At the optB88-vdW level, an isolated sheet of NbMoS₄ in Cm, no. 8 (1-layer) shows an energy of cleavage of 0.57 J/m^2.
According to PET-OMat-S+D3(BJ) (machine-learned potential), an isolated sheet of InGaSeTe in R3m, no. 160 (1-layer) has an energy of cleavage of 0.32 J/m^2.
According to rev-vdW-DF2, a sheet of C in R-3m (3 layers) has an energy of cleavage of 0.35 J/m^2.
According to PBE+rVV10L, an isolated sheet of Bi₂Te₃ in R3̄m, no. 166 (1-layer) has an energy of cleavage of 0.30 J/m^2.
According to DFT-LDA, an isolated sheet of SnSSe in P3m1, no. 156 (1-layer) has an energy of cleavage of 0.20 J/m^2.
According to PBE+D3(BJ), an isolated sheet of MoSeTe in R3m, no. 160 (3L) has an energy of cleavage of 0.66 J/m^2.
At the PBE+D3(BJ) level, an isolated sheet of HfSnS₂Se₂ in P2/m, no. 10 (1-layer) shows an energy of cleavage of 0.36 J/m^2.
According to SevenNet-l3i5+D3(BJ) (machine-learned potential), an isolated sheet of In₂Ga₄SeS₅ in Cm, no. 8 (2L) has an energy of cleavage of 0.28 J/m^2.
At the PBE+D3(BJ) level, a sheet of monoclinic InSe in C2/m (4 layers) shows an energy of cleavage of 0.53 J/m^2.
According to PBE+D3(BJ), an isolated sheet of RhAsI in P3m1, no. 156 (3L) has an energy of cleavage of 0.85 J/m^2.
At the r²SCAN+D3(BJ) level, an isolated sheet of Hf₂SSe₂Te in Pm, no. 6 (1-layer) shows an energy of cleavage of 0.31 J/m^2.
At the PBE+D3(BJ) level, a sheet of 2H-SnS2 in P-3m1 (3 layers) shows an energy of cleavage of 0.33 J/m^2.